Simulation summary

PBEsol run on YZrZn2 [Amm2] finished: cell volume per atom = 20.0 Å^3/atom
r²SCAN run on tetragonal ZrWMo [#107] finished: cell volume per atom = 17.7 Å^3/atom
r2SCAN+D3(BJ)+SOC run on monoclinic CdHgZn2Te2Se2 [#3] finished: cell volume per atom = 28.1 Å^3/atom
r²SCAN run on hexagonal LaIrAu [#187] finished: cell volume per atom = 23.4 Å^3/atom